According to r²SCAN, the Zr-Nb compound ZrNb<sub>3</sub> (#71) has a lightness (L*) of 79, a color coordinate a* of 3, a b* of 2 and a colour coordinate C* (CIELAB) of 4.
At the r²SCAN level, CrSi2-type VGe<sub>2</sub> shows a lightness (L*) of 77, a color coordinate a* of 2, a b* of 3 and a colour coordinate C* (CIELAB) of 3.
According to r²SCAN, the Ti-Cu-Ga compound Ti<sub>2</sub>CuGa (#123) has a Cu quadrupolar coupling constant C<sub>Q</sub> (absolute value) of 18.0 MHz, a position of the highest-frequency peak in the copper NQR spectrum of 9.00 MHz, a main component V<sub>zz</sub> of the EFG tensor at Ga of -8.67 ×10²¹ V/m², an EFG asymmetry parameter η at the Ga site of 0.00, a Ga quadrupolar coupling constant C<sub>Q</sub> (absolute value) of 35.8 MHz and a position of the highest-frequency peak in the gallium NQR spectrum of 17.9 MHz.
At the r²SCAN level, the yttrium zirconium boride YZr<sub>2</sub>B<sub>6</sub> (#191) shows an Y 4d partial density of states at the Fermi level per eV per Y atom of 0.33, a Zr 4d partial density of states at the Fermi level per eV per Zr atom of 0.37 and a B 2p partial density of states at the Fermi level per eV per B atom of 0.065.
According to r²SCAN, La4Ir2Cu (C2/m) has an ε<sub>2</sub> at 0.5 eV excluding the intraband (Drude) term of 67, an ε<sub>2</sub> at 0.75 eV excluding the intraband (Drude) term of 45, an ε<sub>2</sub> at 1 eV excluding the intraband (Drude) term of 34, an ε<sub>2</sub> at 1.25 eV excluding the intraband (Drude) term of 26, an ε<sub>2</sub> at 1.5 eV excluding the intraband (Drude) term of 19 and an ε<sub>2</sub> at 2 eV excluding the intraband (Drude) term of 13.
According to r²SCAN, the sodium strontium aluminum hydride NaSrAlH<sub>6</sub> (#216) has a conduction-band density-of-states effective mass of 1.1 mₑ, a conduction-band effective DOS at 300 K of 3e+19 cm^-3, a spacing of the two lowest CBs of 1.83 eV, a m<sub>h</sub> of 0.69 mₑ, a hole DOS mass m<sub>dh</sub> of 1.5 mₑ and an effective density of states at the valence band edge at 300 K of 4.5e+19 cm^-3.
According to r²SCAN, IrAl5 (I4/mcm) has a bulk modulus B<sub>0</sub> of 119 GPa.
According to r²SCAN shifted to the HSE06 gap, KSF<sub>5</sub> (#9) has a refractive index extrapolated to infinite wavelength of 1.48, a high-frequency dielectric constant of 2.20, a refractive index n (λ = 589 nm) of 1.50, a long-wavelength birefringence of 0.130, a birefringence Δn at 589 nm of 0.137 and a V-number of 58.
At the r²SCAN level, the La-Ni-Cu compound La<sub>4</sub>Ni<sub>2</sub>Cu (#9) shows a main component V<sub>zz</sub> of the EFG tensor at Cu of 6.43 ×10²¹ V/m², an EFG asymmetry parameter η at the Cu site of 0.66, a Cu quadrupolar coupling constant C<sub>Q</sub> (absolute value) of 34.2 MHz and a position of the highest-frequency peak in the copper NQR spectrum of 18.3 MHz.
According to r²SCAN, the uranium osmium silicide UOs<sub>2</sub>Si<sub>2</sub> (#139) has a modulus of elasticity in shear of 101 GPa, an elastic modulus of 258 GPa, a Poisson's ratio ν of 0.27, a density ρ of 13.4 g cm⁻³, a bulk modulus B of 189 GPa and a Ranganathan–Ostoja-Starzewski anisotropy index of 0.16.
According to r²SCAN, the hafnium ruthenium zinc germanide HfRu<sub>4</sub>Zn<sub>2</sub>Ge (#123) has a reflectivity for light of wavelength 450 nm of 45 %, a reflectivity for light of wavelength 550 nm of 40 %, a reflectivity for light of wavelength 633 nm of 46 % and a reflectivity for light of wavelength 650 nm of 47 %.
According to r²SCAN, the magnesium platinum zinc germanide MgPt<sub>4</sub>Zn<sub>2</sub>Ge (#123) has a spectral width of the hyperbolic regime of 0.00 eV and a mean imaginary part of the interband dielectric function from 800 to 2500 nm of 25.
At the HSE level, CsBC<sub>3</sub>ClF<sub>9</sub> (#198) shows a computed band gap of 8.40 eV.
At the r²SCAN+rVV10 shifted to the HSE06 gap level, RbLiWS4 (P21/m) shows a refractive index extrapolated to infinite wavelength of 2.25, a high-frequency dielectric constant of 5.06, a refractive index n (λ = 589 nm) of 2.44, a long-wavelength birefringence of 0.087, a birefringence Δn at 589 nm of 0.143 and an absorption threshold for vertical transitions at α = 1 μm⁻¹ of 2.74 eV.
At the r²SCAN level, the barium lead protactinium oxide Ba<sub>3</sub>Pb<sub>2</sub>PaO<sub>9</sub> (#164) shows a fraction of daylight transmitted by a 10-nm-thick film of 84 %, a spectral width of the hyperbolic regime of 0.51 eV and a mean imaginary part of the interband dielectric function from 800 to 2500 nm of 0.51.
According to r²SCAN+rVV10, RbBa<sub>4</sub>P<sub>3</sub>O (#140) has a hole effective mass m<sub>h</sub>* in the (001) plane of 0.60 mₑ and a hole effective mass along the c axis of 1.9 mₑ.